First-principles data

Within DD-PBE0 on HSE06 geometries, a Sb_{Zr} center in monoclinic ZrO2 [P2_1/c] (charge 0, spin 1/2, about C1 symmetry, nucleus: O with 3 Zr at 2.15 to 2.23 Å and 1 Sb at 2.30 Å, 2.3 Å from the atom with the most spin) (remark: this charge is never the stable one) is found to have an isotropic ¹⁷O hyperfine coupling a of -90.7 MHz, an axial ¹⁷O hyperfine coupling b (A∥ = a + 2b) of -19.3 MHz, a quadrupole coupling eQVzz/h of ¹⁷O of -2.14 MHz and a net spin on the atom (in its Voronoi cell) of 0.128 electrons. The B_{Si}-F_{O} associate in alpha-quartz SiO2 [P3_221] (charge -1, spin 1/2, about C1 symmetry, nucleus: O with 2 Si at 1.61 Å, 3.62 Å from the atom with the most spin) was studied in PBEsol on HSE06 geometries (remark: this charge is never the stable one), where its isotropic ¹⁷O hyperfine coupling a equals -5.94 MHz, its axial ¹⁷O hyperfine coupling b (A∥ = a + 2b) equals -0.60 MHz, its quadrupole coupling eQVzz/h of ¹⁷O equals -5.18 MHz and its net spin on the atom (in its Voronoi cell) equals 0.012 electrons. Within PBEsol on HSE06 geometries, a Sb_{Al} center in alpha-Al2O3 (charge -1, spin 1/2, about C3 symmetry, nucleus: O with 3 Al at 1.80 to 1.90 Å, 2.61 Å from the atom with the most spin, mean of 3 alike) is found to have an isotropic ¹⁷O hyperfine coupling a of -44.8 MHz, an axial ¹⁷O hyperfine coupling b (A∥ = a + 2b) of -7.13 MHz, a quadrupole coupling eQVzz/h of ¹⁷O of 2.68 MHz and a net spin on the atom (in its Voronoi cell) of 0.059 electrons. Within r2SCAN on HSE06 geometries, interstitial Cu in monoclinic HfO2 [P21/c] (charge 0, spin 1/2, about C1 symmetry, nucleus: O with 4 Hf at 2.12 to 2.30 Å, 2.86 Å from the atom with the most spin) (remark: this charge is never the stable one; in a test radical the isotropic part was over 25% off the all-electron value) is found to have an isotropic ¹⁷O hyperfine coupling a of -18.5 MHz and an axial ¹⁷O hyperfine coupling b (A∥ = a + 2b) of -7.59 MHz. A Mg_{Hf} center in HfZrO4 [Pc] (polar orthorhombic phase, Hf and Zr in alternate (001) planes, charge -1, spin 1/2, about C1 symmetry, nucleus: O with 2 Zr at 2.05 to 2.14 Å and 1 Hf at 2.14 Å, 2.79 Å from the atom with the most spin) was studied in DD-PBE0 on HSE06 geometries, where its isotropic ¹⁷O hyperfine coupling a equals -5.00 MHz, its axial ¹⁷O hyperfine coupling b (A∥ = a + 2b) equals -4.21 MHz, its quadrupole coupling eQVzz/h of ¹⁷O equals 2.19 MHz and its net spin on the atom (in its Voronoi cell) equals 0.022 electrons. The In_{Zn}-v_{Zn} associate in ZnO (charge +1, spin 1, about Cs symmetry, nucleus: O with 4 Zn at 1.96 to 1.98 Å, 3.02 Å from the atom with the most spin, mean of 2 alike) was studied in r2SCAN on HSE06 geometries (remark: in a test radical the isotropic part was over 25% off the all-electron value), where its isotropic ¹⁷O hyperfine coupling a equals -2.14 MHz and its axial ¹⁷O hyperfine coupling b (A∥ = a + 2b) equals -3.47 MHz. Within DD-PBE0 on HSE06 geometries, a Ca_{In} center in c-In2O3 (charge 0, spin 1/2, on the In site with 6 O at a mean 2.18 Å, about C1 symmetry, nucleus: O with 4 In at 2.13 to 2.29 Å, 2.73 Å from the atom with the most spin) (remark: a lower, rearranged state exists) is found to have an isotropic ¹⁷O hyperfine coupling a of -11.1 MHz, an axial ¹⁷O hyperfine coupling b (A∥ = a + 2b) of -16.3 MHz, a quadrupole coupling eQVzz/h of ¹⁷O of -1.68 MHz and a net spin on the atom (in its Voronoi cell) of 0.092 electrons. The v_{N}-H_{i} associate in Si2N2O [Cmc2_1] (charge +1, spin 1/2, about C1 symmetry, nucleus: O with 2 Si at 1.59 to 1.64 Å, 4.62 Å from the atom with the most spin) was studied in DD-PBE0 on HSE06 geometries (remark: this charge is never the stable one), where its isotropic ¹⁷O hyperfine coupling a equals -16.5 MHz, its axial ¹⁷O hyperfine coupling b (A∥ = a + 2b) equals -5.69 MHz, its quadrupole coupling eQVzz/h of ¹⁷O equals -5.04 MHz and its net spin on the atom (in its Voronoi cell) equals 0.031 electrons. A N_{i} center in InGaZnO4 [P2/m] (Ga and Zn ordered in rows, charge +1, spin 1, about Cs symmetry, nucleus: O with 1 Zn at 2.00 Å and 3 In at 2.14 to 2.17 Å, 2.84 Å from the atom with the most spin, mean of 2 alike) was studied in hybrid DFT (HSE06) (remark: this charge is never the stable one), where its isotropic ¹⁷O hyperfine coupling a equals -3.80 MHz, its axial ¹⁷O hyperfine coupling b (A∥ = a + 2b) equals -2.00 MHz, its quadrupole coupling eQVzz/h of ¹⁷O equals 0.92 MHz, its field-gradient asymmetry η equals 0.82, its net spin on the atom (in its Voronoi cell) equals 0.026 electrons and its net s spin on the atom (in its PAW sphere) equals 0.001 electrons. A N_{O} center in A-La2O3 (charge 0, spin 1/2, on the O site with 6 La at a mean 2.73 Å, about D3d symmetry, nucleus: O with 4 La at 2.35 to 2.44 Å, 5.05 Å from the atom with the most spin, mean of 6 alike) was studied in PBEsol on HSE06 geometries, where its isotropic ¹⁷O hyperfine coupling a equals -1.18 MHz, its axial ¹⁷O hyperfine coupling b (A∥ = a + 2b) equals -1.37 MHz, its quadrupole coupling eQVzz/h of ¹⁷O equals -0.50 MHz and its net spin on the atom (in its Voronoi cell) equals 0.008 electrons. Within PBEsol on HSE06 geometries, the N_{O}-v_{Ga} associate in monoclinic Ga2O3 (charge -1, spin 1/2, on the Ga site with 4 O at a mean 1.84 Å and the O site with 3 Ga at a mean 1.87 Å, about C1 symmetry, nucleus: O with 1 N at 1.34 Å and 1 Ga at 2.05 Å, 1.34 Å from the atom with the most spin) (remark: this charge is never the stable one) is found to have an isotropic ¹⁷O hyperfine coupling a of -12.4 MHz, an axial ¹⁷O hyperfine coupling b (A∥ = a + 2b) of -43.7 MHz, a quadrupole coupling eQVzz/h of ¹⁷O of -11.0 MHz and a net spin on the atom (in its Voronoi cell) of 0.263 electrons. A v_{Y} center in bixbyite Y2O3 (charge +2, spin 3/2, on the Y site with 6 O at a mean 2.28 Å, about C2 symmetry, nucleus: O with 1 O at 1.32 Å and 2 Y at 2.57 to 2.62 Å, 3.67 Å from the atom with the most spin, mean of 2 alike) was studied in hybrid DFT (HSE06) (remark: the state is in doubt; the ground state is unsure), where its isotropic ¹⁷O hyperfine coupling a equals -15.4 MHz, its axial ¹⁷O hyperfine coupling b (A∥ = a + 2b) equals -28.1 MHz, its net spin on the atom (in its Voronoi cell) equals 0.481 electrons, its net s spin on the atom (in its PAW sphere) equals 0.009 electrons and its net p spin on the atom (in its PAW sphere) equals 0.398 electrons. Within PBEsol on HSE06 geometries, a v_{Ti} center in anatase TiO2 [I4_1/amd] (charge 0, spin 1, about C1 symmetry, nucleus: O with 1 O at 1.21 Å and 2 Ti at 2.47 to 2.69 Å, 1.21 Å from the atom with the most spin) (remark: the state is in doubt) is found to have an isotropic ¹⁷O hyperfine coupling a of -15.7 MHz, an axial ¹⁷O hyperfine coupling b (A∥ = a + 2b) of 38.9 MHz, a quadrupole coupling eQVzz/h of ¹⁷O of -8.92 MHz and a net spin on the atom (in its Voronoi cell) of 0.864 electrons. The O_{C}-v_{Si} associate in 4H-SiC [P6_3mc] (4H polytype, charge 0, spin 1, on the hexagonal site of C and the quasi-cubic site of Si, about Cs symmetry, nucleus: O with 3 Si at 1.83 Å, part of the defect, 3.49 Å from the atom with the most spin) was studied in DD-PBE0 on HSE06 geometries, where its isotropic ¹⁷O hyperfine coupling a equals 0.83 MHz, its axial ¹⁷O hyperfine coupling b (A∥ = a + 2b) equals 0.14 MHz, its quadrupole coupling eQVzz/h of ¹⁷O equals 6.85 MHz and its net spin on the atom (in its Voronoi cell) equals 0.003 electrons. A P_{O} center in MgO (charge 0, spin 1/2, about D3d symmetry, nucleus: O with 6 Mg at 2.06 to 2.15 Å, 3.08 Å from the atom with the most spin, mean of 6 alike) was studied in hybrid DFT (HSE06), where its isotropic ¹⁷O hyperfine coupling a equals 2.27 MHz, its axial ¹⁷O hyperfine coupling b (A∥ = a + 2b) equals -0.07 MHz, its quadrupole coupling eQVzz/h of ¹⁷O equals 1.16 MHz, its field-gradient asymmetry η equals 0.58, its net spin on the atom (in its Voronoi cell) equals -0.002 electrons and its net p spin on the atom (in its PAW sphere) equals -0.001 electrons.